Within DFT-PBEsol, Hf₂ZrTiO₈ (space group #6) (uniaxial [010] strain of -1.6%) is found to have a unit-cell parameter a of 5.329 Å, a lattice parameter b of 3.338 Å, a lattice parameter c of 7.634 Å, a density of 7.891 g cm⁻³, a mean nearest-neighbour distance of 2.022 Å and a smallest first-neighbour distance of titanium of 1.945 Å.